DFT results

m-ZrO2, Nb–O complex (Nb_Zr–O_i), charge -2, spin 1/2, about C1 symmetry, nucleus: Nb with 8 O at 2.04 to 2.39 Å, part of the defect and with the most spin; hybrid DFT (HSE06) (remark: not checked against measurements); C_Q(⁹³Nb): 80.7 MHz; η: 0.61